Simulation summary

When the dissociation of adsorbed N$_{2}$H$_{4}$ into adsorbed NH$_{2}$NH and H on F-precovered Mo(110) (7.1 F atoms per nm²) (supercell area of 1.12 nm²) is calculated with rev-vdW-DF2 (remark: this method missed its lab check on clean surfaces' barriers; the layer rearranges into a higher form than its reference, and a lower one may exist; any barrier to entering the layer is left out), the transition-state energy relative to the gas-phase reactant is -0.91 eV.
We ran optB88-vdW//rev-vdW-DF2 on the reaction H2O* → OH* + H* on Al-terminated RuAl(100) precovered with 20.5 O per nm² (1.07 nm² cell) (remark: the same calculation in rev-vdW-DF2 missed its lab check on clean surfaces' barriers; the layer has a lower arrangement that the search missed; the barrier may be too high, as the path starts above the reactants' lowest state; the surface itself rearranges; the layer rearranges into a higher form than its reference, and a lower one may exist; may include a further rebuilding of the surface) and found that its transition-state energy relative to the gas-phase reactant is 0.80 eV and its coverage-induced shift of the transition-state energy from its clean-surface value, both relative to the gas phase is 1.01 eV.
We ran r2SCAN+rVV10//rev-vdW-DF2 on the surface reaction HCHO* → HCO* + H* on the (111) face of iridium at an initial methylcyclopentadienyl (MeCp) coverage of 1.9 nm⁻² (supercell area of 1.61 nm²) (remark: the same calculation in rev-vdW-DF2 missed its lab check on clean surfaces' barriers; any barrier to entering the layer is left out; the saddle is mainly another motion than the bond's breaking) and found that its transition-state energy relative to the gas-phase reactant is -1.09 eV.
When *SiHBr$_{3}$ → *SiBr$_{3}$ + *H on TaSi$_{2}$(10$\bar{1}$2) (Si-terminated) is calculated with RPBE//rev-vdW-DF2 (remark: the saddle is mainly another motion than the bond's breaking), the transition-state energy relative to the gas-phase reactant is 0.44 eV.
When the reaction Rh(acac)(cod)* → Rh(cyclo[CH2CH2CHCHCH2CHCHCH])(acac)* + H* on Rh(111) precovered with 10.2 Si per nm² (1.57 nm² cell, acac: acetylacetonate, cod: 1,5-cyclooctadiene) is calculated with RPBE//rev-vdW-DF2 (remark: the barrier may be far too high, as the path may not begin at the reactant's lowest pose; the surface itself rearranges; only an estimate, as no saddle converged), the transition-state energy relative to the gas-phase reactant is 0.15 eV.
When the reaction SiCl3I* → SiCl3* + I* on Si-terminated Mo3Si(110) is calculated with rev-vdW-DF2 (remark: this method missed its lab check; DFT didn't follow the whole path), the transition-state energy relative to the gas-phase reactant is -0.63 eV.
When the dissociation of adsorbed CH$_{2}$CHCHO into adsorbed CHCHCHO and H on Cu(111) is calculated with RPBE//rev-vdW-DF2, the transition-state energy relative to the gas-phase reactant is 1.55 eV.
When the reaction NH3* → NH2* + H* on Ru(0001) precovered with 1.3 dmbd per nm² (1.59 nm² cell, dmbd: 2,3-dimethylbutadiene) is calculated with RPBE//rev-vdW-DF2 (remark: any barrier to entering the layer is left out), the transition-state energy relative to the gas-phase reactant is 0.84 eV.
When bond cleavage in CO$_{2}$* forming CO* + O* on Si-terminated tetragonal MoSi$_{2}$(112) after preadsorption of 12.1 O atoms nm⁻² (supercell area of 1.24 nm²) is calculated with RPBE//rev-vdW-DF2 (remark: the layer has a lower arrangement that the search missed; the barrier may be too high, as the path starts above the reactants' lowest state; the surface itself rearranges; the layer rearranges into a higher form than its reference, and a lower one may exist; may include a further rebuilding of the surface), the transition-state energy relative to the gas-phase reactant is 1.32 eV.
When the loss of one Cl atom from adsorbed AlCl2I to the Al/Ni-terminated NiAl(110) surface, leaving AlClI* and Cl* is calculated with rev-vdW-DF2 (remark: this method missed its lab check), the transition-state energy relative to the gas-phase reactant is -1.34 eV.
We ran optB88-vdW//rev-vdW-DF2 on the surface reaction SiF$_{2}$_ad → SiF_ad + F_ad on Si-precovered, Si-terminated C54-TiSi$_{2}$(111) (17.6 Si_ad nm⁻²) (supercell area of 1.36 nm²) (remark: the same calculation in rev-vdW-DF2 missed its lab check on clean surfaces' barriers; the layer has a lower arrangement that the search missed; the barrier may be far too high, as the path may not begin at the reactant's lowest pose; the surface itself rearranges; the layer rearranges into a lower form than its reference; the search may have missed a lower arrangement of the layer) and found that its transition-state energy relative to the gas-phase reactant is -1.24 eV and its coverage-induced shift of the transition-state energy from its clean-surface value, both relative to the gas phase is -0.55 eV.
When the reaction Al(CH2CHCH2)(CH3)2* → Al(CH2CHCH2)(CH3)* + CH3* on Al/Co-terminated CoAl(110) is calculated with RPBE//rev-vdW-DF2 (remark: the path may not begin at the reactant's pose), the transition-state energy relative to the gas-phase reactant is -0.72 eV.
When the surface reaction Si$_{3}$H$_{8}$_ads → SiH$_{3}$SiH$_{2}$_ads + SiH$_{3}$_ads at the Co/Si-terminated (100) surface of CoSi is calculated with r2SCAN+rVV10//rev-vdW-DF2 (remark: the same calculation in rev-vdW-DF2 missed its lab check; it probably has a faster way to split; the slab's lower magnetic state isn't used), the transition-state energy relative to the gas-phase reactant is -3.52 eV.
When the reaction N2* → 2 N* on Al-terminated Al3Ta(110) is calculated with RPBE//rev-vdW-DF2, the transition-state energy relative to the gas-phase reactant is 0.91 eV.
We ran RPBE//rev-vdW-DF2 on C$_{2}$H$_{6}$* dissociation to 2 CH$_{3}$* on Ni(111) and found that its transition-state energy relative to the gas-phase reactant is 2.76 eV.